Nb₂MoAl in P4₂/mmc
functional: HSE06
DOS within ~0.2 eV of EF: 0.649 states/eV per atom

Mo5W4 in P-3m1
functional: HISS
DOS within ~0.2 eV of EF: 0.321 states/eV per atom

SrRu2As2 in I4/mmm
functional: r2SCAN+rVV10
DOS within ~0.2 eV of EF: 0.324 states/eV per atom

Pd7Cd in Fm-3m
functional: MS-B86bl
DOS within ~0.2 eV of EF: 1.427 states/eV per atom